DFT results

We ran DFT-PBEsol on MoW₆Co (space group P6̄m2, No. 187) and found that its heat of formation is 0.45 eV/atom.
We ran DFT-PBEsol on SrZnOsO₄ (space group I4mm, No. 107) (under 1.5 GPa pressure) and found that its volume is 12.7 Å³/atom.
We ran DFT (LDA) on In₄S₅Se (space group C2, No. 5) (ε_[100] = -0.5%, uniaxial) and found that its volume is 21.9 Å³/atom.
When stannite Cu₂HgSiTe₄ is calculated with revPBE+D3(BJ) (remark: doubtful: it includes the strain energy of another functional's geometry), the heat of formation is 0.02 eV/atom.
We ran MACE-MPA-0 (machine-learned potential) on TiNbN₂ (space group P321, No. 150) and found that its lowest zone-centre optic mode frequency (negative when imaginary) is 145.4 cm^-1.
We ran DFT-PBE on PrAlSn (space group I4₁md, No. 109) (biaxial ε_∥ = -1.5%, (001) plane) and found that its theoretical E_g is 0.00 eV.
When a sheet of GeSb₂Se₂Te₂ (uniaxial strain of +2.25% parallel to the shortest primitive vector) is calculated with hybrid DFT (HSE06) (remark: doubtful: the k-points may have missed a band edge, or a crossing of bands), the theoretical E_g is 0.89 eV.
We ran vdW-DF-C09 on Sr6CN2Te (space group P4/mmm) (remark: doubtful: the gap is so narrow that the bands may be crossed or inverted) and found that its theoretical E_g is 0.11 eV.
We ran PBE+U on LiBiVO₄ (space group Imma, No. 74) and found that its magnetic moment per atom is 0.00 Bohr magnetons per atom.
We ran DFT-PBE on sodium chromium oxide (NaCrO₂) (space group C2/m, No. 12) (under 4.5 GPa pressure) and found that its maximum local spin moment is 2.711 Bohr magnetons.
We ran DFT-PBE on ZnTiCO (space group R3m, No. 160) ((101̄0) biaxial strain, ε_∥ = +1.5%, ε_⊥ = 0) and found that its lowest zone-centre optic mode frequency (negative when imaginary) is 135.6 cm^-1.
When Al2AsSb (space group R3m) is calculated with DFT-PBE, the single-crystal elastic constant C13 is 28.00 GPa, the single-crystal elastic constant C33 is 114.3 GPa and the single-crystal elastic constant C44 is 29.39 GPa.
We ran DFT-PBE on MgTb₄Co (space group F4̄3m, No. 216) and found that its a-axis lattice constant is 13.58 angstrom.
When SrSnTi2O6 (space group P4/mmm) (at 4 GPa) is calculated with PW91, the theoretical minimum direct band gap is 1.633 eV.
We ran PET-MAD-S 1.6 (machine-learned potential) on B2 WMo (biaxial ε_∥ = -0.75%, (001) plane) and found that its strain-induced change in total energy is 1.993 meV per atom and its avg. in-plane stress (+ = tension) is -2.672 GPa.
When β-NaS (space group P63/mmc) (+1.5% biaxial strain in the (11-20) plane) is calculated with PET-MAD-S 1.6 (machine-learned potential), the strain-induced change in total energy is 1.775 meV per atom and the avg. in-plane stress (+ = tension) is 0.825 GPa.